DFT results

Within r2SCAN, boron nitride [P$\bar{6}$m2, No. 187] is found to have an electron band mass of 0.79 m₀.
ordered Sn$_{0.5}$Si$_{0.5}$O$_2$ [Cmmm, No. 65] was studied in PBEsol, where its electron band mass equals 0.27 m₀.
Within r2SCAN, lanthanum oxide [Pbcn, No. 60] is found to have an electron band mass of 1.65 m₀.
ordered Mg$_{0.5}$Zn$_{0.5}$O [Cm, No. 8] was studied in PBEsol, where its electron band mass equals 0.26 m₀.
ordered TlCl$_{0.5}$Br$_{0.5}$ [Fd$\bar{3}$m, No. 227] was studied in PBEsol, where its electron band mass equals 0.30 m₀.
Within LDA, Mg3P2 [P-3m1] is found to have an electron band mass of 0.33 m₀.
ordered Hf$_{0.25}$Ti$_{0.75}$O$_2$ [Cm, No. 8] (pressurized to 10 GPa) was studied in GFN1-xTB (tight binding) (remark: doubtful), where its electron band mass equals 1.78 m₀.
A sheet of InBiSb$_4$Se$_6$Te$_3$ (biaxially strained in plane by +4.8%) was studied in PBE, where its electron band mass equals 0.17 m₀.
HfZr3O8 [C222] (+1.5% biaxial strain in the (100) plane) was studied in LDA, where its electron band mass equals 0.62 m₀.
chromium thiophosphate [C2/m, No. 12] ((001) plane strained biaxially by -0.75%) was studied in rev-vdW-DF2, where its electron band mass equals 1.10 m₀.
Within PBE, La$_2$Y$_2$Lu$_2$O$_9$ [P3m1, No. 156] (uniaxial strain ε = -1.2% along [0001]) (remark: doubtful) is found to have an electron band mass of 1.98 m₀.
Within PBEsol, Sn$_2$SiGeO$_8$ [Cmmm, No. 65] (pressurized to 4 GPa) is found to have an electron band mass of 0.24 m₀.